Computed values

formula  symmetry  case  theory  remark  result
zinc selenide (ZnSe)  -  Sn_Se  G0W0@r2SCAN + r2SCAN relaxation energies  may be too deep; the host's gap may be too narrow; not converged with the cell's size; not checked against measurements  transition level above valence band (+2/+1) 0.55 eV
AlCl* + * → Al* + Cl* on Ru(0001), with * a surface site  -  -  optB88-vdW//rev-vdW-DF2  this method puts whole depositions too far uphill  reaction energy (each species adsorbed separately) 0.19 eV
elementary step Ti(N(CH3)2)(NH)* → Ti(NH)* + N(CH3)2* over N–Ti-terminated TiN(100)  -  -  harmonic transition-state theory on RPBE//rev-vdW-DF2  an earlier saddle may be higher  log10 of the forward rate constant in s⁻¹ (200 °C) -3.4; log10 of the forward rate constant in s⁻¹ (300 °C) -0.6; log10 of the forward rate constant in s⁻¹ (400 °C) 1.5; log10 of the backward rate constant in s⁻¹ (300 °C, per site at unit coverages) 10.3
a-InGaZnO (In:Ga:Zn = 4:2:3)  -  In atom (bonded to 6 O; 3.83 Å from the defect) at interstitial H (charge -1; as a hydroxyl; nearest metals Zn at 2.7 Å, Ga at 2.7 Å, Zn at 2.7 Å, In at 2.8 Å and In at 3.0 Å)  r2SCAN meta-GGA  not checked against measurements; a learned potential made the glass; metals trap two of the electrons, and in HSE06 such forms are almost never as stable as charge +1; includes a lasting rearrangement of the glass; without the cell's charged background, about 0.2 eV higher per unit of positive charge; with the core hole its sign may differ  initial-state In 1s binding-energy shift (relative to its element's mean in the defect-free film) -0.29 eV; initial-state In 1s binding-energy shift (relative to the same atom without the defect) -0.06 eV
beta1-trinickel silicide  -  structure optimized with r2SCAN  PBEsol + Boltzmann transport with a constant relaxation time  the same calculation in r2SCAN missed its lab check on Hall coefficients for a constant mean free path; the mean Hall coefficient's sign depends on the scattering that is assumed  ordinary weak-field Hall coefficient at 295 K (negative if electron-like) -8.39 ×10⁻¹⁰ m³/C
the gas-phase dissociation MnO → Mn + O  -  -  ωB97M-V//ωB97X-D3(BJ)  not checked against measurements  bond dissociation energy at 0 K 3.50 eV
amorphous SiO2 surface bearing 4.1 OH groups per nm²  -  reaction O-H* + O-Zr(NEtMe)3* → (O)2Zr(NEtMe)2* + HNEtMe (later ligand exchange; following O-H* + Zr(NEtMe)4 → O-Zr(NEtMe)3* + HNEtMe; the grafted Zr is bonded to one O of the surface), cell cross-section 1.45 nm² parallel to the surface  HSE06-D3(BJ)//r2SCAN+rVV10  not checked against measurements; may be largely strain; one patch of a glass that a learned potential made  reaction energy (to the separated products) -0.06 eV; reaction energy (to the adsorbed products, before desorption) -0.67 eV; desorption energy of the gaseous product 0.61 eV
wurtzite GaN with Zn on 16.7% of the cation sites and Zr on 16.7% of the cation sites  -  (0001) film at -2% biaxial strain, one quasi-random Ga32Zn8Zr8N48 cell, single domain  GGA-PBEsol  the same calculation in r2SCAN+rVV10 missed its lab check  piezoelectric constant d33,f of a clamped film (along its normal) 3.99 pm/V
SiH2F2* → SiH2F* + F* on the Si-terminated NbSi2(10-12) surface  -  -  rev-vdW-DF2  -  Si-F distance in the transition state (breaking bond) 2.17 Å; magnitude of the transition state's imaginary frequency (rigid slab) 176 cm-1; net Bader charge on the adsorbate in the transition state -1.11 e; zero-point correction to the forward barrier -0.04 eV
a-InGaZnO (In:Ga:Zn = 5:1:6)  -  O atom (bonded to 1 In and 3 Zn; 2.81 Å from the defect) at interstitial H (charge -1; as H on metal; nearest metals Zn at 1.9 Å, In at 2.0 Å, In at 2.2 Å, Zn at 3.2 Å and Ga at 3.3 Å)  r2SCAN meta-GGA  such values missed their lab check; a learned potential made the glass; usually not the lowest form at this charge; the sign means little, as η is near 1  quadrupole coupling C_Q of ¹⁷O 1.98 MHz; field-gradient asymmetry η 0.99
N_O defect in a-In-Ga-Zn-O with a cation ratio of In:Ga:Zn = 3:2:1  -  O site, originally CN = 3 with r(O–In) = 2.08, 2.13, 2.27 Å  r2SCAN meta-GGA  a learned potential made the glass; not checked against measurements, and a related check on crystals missed; a single hole may be bound too weakly; one site in one model  transition level below conduction band (+1/0) 0.59 eV; transition level below conduction band (0/-1) 0.73 eV; transition level above valence band (+1/0) 0.71 eV; transition level above valence band (0/-1) 0.57 eV
SiO2-on-Si3N4 structure  -  N atom (bonded to 4 Si at 1.74 to 2.02 Å; 2.4 Å from the defect's centre; 6.1 Å into the amorphous Si3N4 from the interface) at an N vacancy (charge -3; 4.6 Å into the amorphous Si3N4 from the interface) in a stack  PBEsol ΔSCF on HSE06 geometries  atoms' shifts narrowly missed their lab check; one small model of the interface; atoms move off their sites  core-level N 1s binding-energy shift (relative to the same atom without the defect) -0.87 eV; initial-state part of the N 1s shift (relative to the same atom without the defect) -0.58 eV; final-state (screening) part of the N 1s shift (relative to the same atom without the defect) -0.29 eV
H-covered Cu(100) at a coverage of 11.8 H atoms/nm², starting from the clean surface  -  removal of one surface atom as CuH(g), simulation cell with a 1.01 nm² cross-section parallel to the surface  rev-vdW-DF2//r2SCAN+rVV10  not checked against measurements; an upper bound  removal energy (at the easiest site found, with any ligands taken from the surface) 3.36 eV
a free-standing (101) film of 3 cation layers cut from tetragonal (P42/nmc) Hf0.5Zr0.5O2  -  indexed on a 3.6 × 3.6 × 5.2 Å cell, Hf and Zr in alternate planes, with 4 × (O replaced by 2 F) on each face per 45 Å² cell  r2SCAN+rVV10  not checked against measurements; the film left that phase as it relaxed, and what it became depends on the search; the phase may yet survive in DFT  excess energy per surface area (mean of both faces, relative to the crystal and free HF and H2O at 0 K) -1.023 J/m²; energy relative to the bulk monoclinic (P21/c) phase and free HF and H2O at 0 K -385.0 meV per cation; energy change from the bare film (per O replaced by 2 F, taking up HF and giving off H2O, negative if favorable) -1.771 eV; magnitude of the difference between its faces' vacuum levels 0.90 eV
bare cobalt(0001)  -  reaction AlMe2(OiPr) → AlCH3* + CH3* + C3H7O* (in which further bonds part too; AlMe2(OiPr) = isopropoxodimethylaluminium), at a gas pressure of 10 Pa, in a 0.84 nm² simulation cell  transition-state theory on optB88-vdW//r2SCAN+rVV10  r2SCAN+rVV10 missed its lab check on sticking probabilities; a higher saddle may lie on the way; a lower path may exist; other bonds change too; the product can fall back, so it assumes a further step that takes 1 s; with estimated vibrations  log10 of the net rate per site in s⁻¹, ignoring competing reactions (150 °C) -1.1; log10 of the net rate per site in s⁻¹, ignoring competing reactions (250 °C) -1.1; log10 of the net rate per site in s⁻¹, ignoring competing reactions (350 °C) -2.0; log10 of the net rate per site in s⁻¹, ignoring competing reactions (450 °C) -3.7
the aqueous cleavage of the Si-C bond of Si(OH)3-CH2NH2 (a cluster model of a low-k film, as made or after a plasma) by water  -  3 further explicit waters, in pure water, associative path  ωB97M-V/SMD//B3LYP-D4  this method missed its lab check; the change with temperature is unreliable  Gibbs energy barrier at 80 °C (largest rise from the reactants or any minimum reached first) 110.2 kJ/mol; log10 of the Eyring rate per bond in s⁻¹ (80 °C, in pure water) -3.4; Gibbs energy barrier at 160 °C (largest rise from the reactants or any minimum reached first) 124.0 kJ/mol; log10 of the Eyring rate per bond in s⁻¹ (160 °C, in pure water) -2.0
Rh(cod)Cp adsorbed on Rh(111) precovered with 3.8 NH per nm²  -  1.57 nm² cell, cod: 1,5-cyclooctadiene  r2SCAN+rVV10//rev-vdW-DF2  the same calculation in rev-vdW-DF2 missed its lab check on clean surfaces; the slab's lower magnetic state isn't used  formation energy (against Rh(cod)Cp(g)) -1.23 eV
pentatitanium trisilicide (Ti5Si3)  P63/mcm, hexagonal  O diffusing interstitially, slowest diffusion direction, parallel to the (001) plane  RPBE + harmonic transition-state theory on rescaled r2SCAN geometries and vibrations  not checked against measurements  log10 of the diffusivity in m²/s (100 °C) -64.2; log10 of the diffusivity in m²/s (400 °C) -38.0; log10 of the diffusivity in m²/s (800 °C) -25.9; activation energy of diffusion (Arrhenius slope at 400 °C) 4.34 eV; log10 of the diffusion prefactor D0 in m²/s (400 °C) -5.5
low-density amorphous InGaZnO4 (4.75 g/cm³)  -  O atom (neighbours Zn at 1.82 Å (which has 3 O), Ga at 1.84 Å (4 O), Zn at 1.94 Å (4 O); 2.92 Å from the defect) at an O vacancy holding one H (charge -1; as H on metal; the missing O was bonded to 1 Ga and 2 Zn; nearest metals Ga at 1.8 Å, Zn at 2.3 Å, Zn at 2.7 Å, In at 3.1 Å and Ga at 3.8 Å)  LAK ΔSCF on r2SCAN geometries  not checked against measurements; a learned potential made the glass; metals trap two of the electrons, and in HSE06 such forms are almost never as stable as charge +1; without the cell's charged background, about 0.2 eV higher per unit of positive charge  core-level O 1s binding-energy shift (relative to its element's mean in the defect-free film) -0.12 eV
B19 MoPt  -  -  LAK  not checked against measurements  ballistic conductance per area (across the (111) plane) 0.797 ×10¹⁵ S/m²; ballistic conductance per area (mean over all planes) 0.704 ×10¹⁵ S/m²
a free-standing (001) film of 4 cation layers cut from non-polar orthorhombic (Pbcn) HfO2  -  indexed on a 4.9 × 5.7 × 5.2 Å cell, bare  r2SCAN+rVV10  not checked against measurements  surface stress along the cell's 4.90 Å edge (positive if tensile) 1.08 N/m; surface stress perpendicular to the cell's 4.90 Å edge (positive if tensile) -1.20 N/m; magnitude of the shear surface stress along the cell's 4.90 Å edge 0.01 N/m
gaseous BMe(NEt2)  -  name: (diethylamido)(methyl)boron  B2GP-PLYP-D3(BJ)//ωB97X-D3(BJ)  not checked against measurements; more diffuse functions might bind the anion more; the ion is at best metastable  adiabatic electron affinity -0.19 eV; anion vertical detachment energy 0.04 eV
gas-phase electron-impact dissociative ionization MgI(NH2) + e⁻ → I⁺ + Mg(NH2) + 2e⁻  -  -  B2GP-PLYP-D3(BJ)//ωB97X-D3(BJ)  not checked against measurements  thermochemical threshold energy at 0 K 13.76 eV
decomposition of surface-bound ZnF2 to surface-bound ZnF and fluorine adatom on W(110)  -  -  harmonic transition-state theory on rev-vdW-DF2  this method missed its lab check on barriers; an adsorbate has partly split; no saddle, as the path falls straight to the products  log10 of the forward rate constant in s⁻¹ (200 °C) 12.0; log10 of the forward rate constant in s⁻¹ (300 °C) 12.0; log10 of the forward rate constant in s⁻¹ (400 °C) 12.0
bare InN(11-20)  -  reaction Ge (adatom) + In (top layer) → Ge (top layer) + In (adatom) (incorporation of an adatom), cell cross-section 1.40 nm² parallel to the surface  r2SCAN+rVV10  -  Bader charge of the Ge atom (as an adatom) 0.42 e; Bader charge of the Ge atom (in the top layer) 1.83 e
bare α-Al2O3(0001)  -  ordered monolayer of the carboxylic acid C9H18O2 (R-COOH → RCOO* + H*, R = octyl, H* on a surface anion)  optB88-vdW on rev-vdW-DF2 geometries  this kind of calculation missed its lab check  packing density with the lowest energy per molecule (out of 2.56, 3.41 and 5.11) 3.41 molecules/nm²
Mn substituting for Mo at the (112)[1-10] symmetric tilt grain boundary in C11b MoSi2  -  4.89 solute atoms per nm²  r2SCAN meta-GGA  -  shortest Mn-Si distance 2.41 Å; Bader charge of the Mn solute 0.23 e; expansion normal to the boundary, relative to the clean one -0.07 Å
monoclinic Hf0.5Zr0.5O2, space group P21/c, with Ce substituted on 9.38% of the cation sublattice  -  zero pressure, one Zr15Hf14Ce3O64 SQS  DFT-LDA  not checked against measurements  mean optical permittivity 5.36
neutral P atom interacting with a neutral Pb atom in vacuum  -  most stable electronic state found  scalar-relativistic r2SCAN  -  highest occupied orbital energy (2.2 Å apart) -5.65 eV
3C-SiC  F-43m  Na on Si's site  DD-RSH-CAM  -  distance from the Na atom to its nearest neighbour, C (charge 0) 2.20 Å; displacement of the Na atom from the lattice site (charge 0) 0.01 Å; distance from the Na atom to its nearest neighbour, C (charge -1) 2.18 Å; displacement of the Na atom from the lattice site (charge -1) 0.08 Å; distance from the Na atom to its nearest neighbour, C (charge -2) 2.17 Å; displacement of the Na atom from the lattice site (charge -2) 0.07 Å
amorphous In2O3  -  In atom (bonded to 5 O; to 6 O without the defect; 2.35 Å from the defect) at an O vacancy (charge 0; the missing O was bonded to 4 In; nearest metals In at 2.0 Å, In at 2.0 Å, In at 2.4 Å, In at 2.7 Å and In at 4.0 Å)  r2SCAN meta-GGA  such values missed their lab check, which had only other elements; a learned potential made the glass; it may ionize in a larger cell; the sign means little, as η is near 1  quadrupole coupling C_Q of ¹¹⁵In 228 MHz; field-gradient asymmetry η 0.92
CH3C(CH3)NCHC* → CH3C(CH2)NCHC* + H* on the Si-terminated CoSi2(111) surface  -  -  RPBE//rev-vdW-DF2  not checked against measurements  reaction energy (each species adsorbed separately) 0.56 eV